Relaxed structures from a DFT study of Al on Y's site next to Ca on Y's site in Y2O3 (Ia-3); on the Y site with 6 O at a mean 2.28 Å and the Y site with 6 O at a mean 2.28 Å

They can include metastable forms, forms that only their symmetry keeps from distorting, and reference structures, such as a clean host or a free molecule. Many lattices were held, and may come from another functional. Learned potentials proposed many of the starting structures, and made any amorphous part.

A supercell with the defect (1 Al, 1 Ca, 96 O and 62 Y atoms, net moment 1 μB), relaxed in HSE06:
160
Lattice="0 -10.6089 -10.6089 -10.6089 10.6089 0 10.6089 0 -10.6089" pbc="T T T"
Y 5.297 -5.278 -21.18
Al 2.663 -2.616 -21.167
Y 0.049 -0.018 -21.144
O 6.782 -6.671 -20.177
O 9.577 -9.128 -19.846
O 1.164 -0.9 -19.515
Y 7.614 -5.3 -18.563
Y -2.303 -0.003 -18.568
Y 5.242 -2.675 -18.278
Y 0.013 2.644 -18.215
O 9.23 -6.348 -17.403
O 3.925 -4.271 -17.403
O 1.391 1.071 -17.371
O 6.353 -6.792 -17.295
O 1.047 -3.819 -17.314
O -1.071 -1.498 -17.288
O 6.772 -3.918 -16.973
O 3.811 -1.395 -17.016
O -1.488 1.38 -16.965
Y 7.956 -7.614 -15.913
Y 5.304 -5.307 -15.909
Y 2.651 -2.999 -15.919
Y -2.654 -2.306 -15.913
Y 0.003 0 -15.918
Y 2.657 2.298 -15.915
O 3.816 -6.69 -14.868
O -1.493 -3.932 -14.87
O 9.15 -3.909 -14.855
O 1.497 -1.383 -14.876
O -3.827 1.377 -14.886
O 4.255 -3.813 -14.539
O -4.264 -1.5 -14.543
O 6.354 -1.495 -14.546
O 1.04 1.486 -14.523
O -1.044 3.819 -14.533
O 3.908 -9.578 -14.398
O 6.692 -6.344 -14.422
O 1.379 -4.262 -14.436
O -1.377 -1.047 -14.426
O 3.926 1.041 -14.421
Y 5.32 -7.966 -13.59
Y -0.003 -2.651 -13.613
Y -2.295 -5.325 -13.264
Y 2.996 -5.312 -13.261
Y 2.301 0.004 -13.261
Y 7.608 -0.007 -13.261
Y -2.304 5.304 -13.261
Y -3.002 0.005 -13.238
Y -0.01 -7.969 -12.903
Y -5.224 -2.699 -12.93
Y 5.299 -2.652 -12.918
Y 0.002 2.656 -12.908
O -6.535 -0.92 -12.378
O 1.377 -6.363 -12.102
O -3.938 -4.312 -12.091
O 6.686 -4.257 -12.106
O 3.921 -1.041 -12.096
O -1.362 1.051 -12.096
O 1.39 4.28 -12.099
O 4.255 -6.796 -11.988
O -1.042 -3.831 -11.997
O 1.044 -1.489 -11.992
O -4.208 1.523 -12.013
O 6.345 1.495 -11.99
O 4.259 3.878 -11.979
O -1.029 6.838 -11.988
O 1.469 -9.254 -11.661
O -1.488 -6.7 -11.651
O 3.811 -3.922 -11.661
O -3.765 -1.439 -11.71
O 6.779 -1.381 -11.658
O 1.502 1.395 -11.647
O -1.471 3.954 -11.646
Y 2.662 -7.63 -10.597
Y 0.008 -5.313 -10.608
Y 5.299 -5.311 -10.609
Y -2.632 -2.997 -10.618
Y 2.652 -2.303 -10.611
Ca -5.294 -0.017 -10.572
Y 0.003 0.007 -10.608
Y 5.3 0.002 -10.61
Y -2.668 2.304 -10.602
Y 7.961 2.292 -10.61
Y 2.653 3.02 -10.607
Y 0.01 5.338 -10.63
Y -2.667 7.611 -10.607
O 1.49 -3.923 -9.565
O -1.481 -1.381 -9.565
O 3.814 1.395 -9.562
O -3.819 3.939 -9.573
O 1.597 6.821 -9.65
O -1.52 9.226 -9.59
O -6.847 1.38 -9.511
O -6.746 -1.781 -9.434
O 1.046 -6.798 -9.228
O -4.248 -3.797 -9.235
O 4.261 -1.484 -9.226
O -1.018 1.492 -9.228
O 1.049 3.875 -9.233
O -4.262 6.798 -9.226
O -1.37 -4.265 -9.114
O 1.386 -1.044 -9.117
O -3.891 1.089 -9.07
O 6.686 1.052 -9.117
O -6.691 4.269 -9.127
O 3.922 4.273 -9.11
O -1.36 6.343 -9.133
Y 0.003 -2.65 -8.303
Y -5.319 2.622 -8.308
Y 5.306 2.655 -8.3
Y -0.007 7.99 -8.295
Y 2.307 -5.305 -7.961
Y -7.678 -0.036 -8.012
Y -2.312 0.007 -7.967
Y 3 0.003 -7.957
Y -3.001 5.298 -7.966
Y 2.309 5.334 -7.963
Y 0.003 2.658 -7.616
Y -5.304 7.956 -7.607
O -3.955 -1.07 -6.841
O 1.38 1.045 -6.79
O -1.378 4.255 -6.798
O -6.689 6.353 -6.783
O -3.935 9.568 -6.796
O 1.051 -3.805 -6.678
O -1.052 -1.495 -6.675
O -6.348 1.482 -6.671
O 4.258 1.493 -6.676
O -4.262 3.816 -6.688
O 1.503 3.932 -6.361
O -3.819 6.682 -6.351
O 3.801 -1.379 -6.343
O -1.483 1.378 -6.347
O -9.115 3.933 -6.35
Y -2.665 -2.311 -5.315
Y -5.316 -0.005 -5.334
Y -0.013 -0.005 -5.307
Y 2.65 2.312 -5.307
Y -2.659 2.994 -5.314
Y -10.604 5.297 -5.314
Y -5.305 5.29 -5.312
Y -0.002 5.302 -5.309
Y -7.948 7.608 -5.301
Y -5.305 10.605 -5.299
O -3.82 1.375 -4.265
O 1.471 -1.388 -4.214
O -6.805 3.934 -4.237
O 1.036 1.487 -3.929
O -1.044 3.807 -3.927
O -6.339 6.778 -3.906
O -1.356 -1.063 -3.779
O -3.923 4.253 -3.82
O -9.225 6.343 -3.82
Y 0.033 -2.692 -2.989
Y -5.308 2.657 -2.999
Y 2.272 0.02 -2.665
Y -7.61 5.336 -2.64
O -1.373 1.012 -1.478
O -9.062 8.914 -1.145
O -6.88 6.865 -0.962
